According to a mean-field microkinetic model on RPBE//rev-vdW-DF2 (worse than guessing on published processes), thermal ALD of Rh on Rh(111) from Rh(acac)(CO)2, then CH3CH2OH (doses: 10 Pa for 2 s then 100 Pa for 10 s, with 5 s purges, acac: acetylacetonate) (remark: this model missed its lab check; the model has no sink for the precursor's carbon, so any that stays limits growth; saturation is unsure, as dense layers rebuild the surface; no growth of Rh, with solid C favoured; that may be false, as this functional puts deposition too far uphill) has a net Rh deposition per ALD cycle at 200 °C of 0.00 atoms/nm², a net Rh deposition per ALD cycle at 300 °C of 0.00 atoms/nm² and a net Rh deposition per ALD cycle at 400 °C of 0.00 atoms/nm².